AgSn in I4/m, #87
functional: r²SCAN+D3(BJ)
remark: doubtful: it includes the strain energy of another functional's geometry
formation energy from the elements: 0.11 eV per atom

YScRhNi in F$\bar{4}$3m, #216, neutral Rh antisite on the Y site, cell size N$_{atoms}$ = 32
functional: HSE06
density of states within about 0.4 eV of the Fermi energy: 0.486 states/eV per atom

AgSn$_{5}$ in Fmmm, #69, neutral Sn-site vacancy (13-fold site), 24-atom host supercell, Ag-rich regime
functional: HSE06
remark: doubtful: it includes the strain energy of another functional's geometry
defect formation energy: 0.43 eV

AgCu9 in Cmmm, (100) surface, 3.6 Å film
functional: EAM (force field)
E$_{surf}$: 1.29 J m-2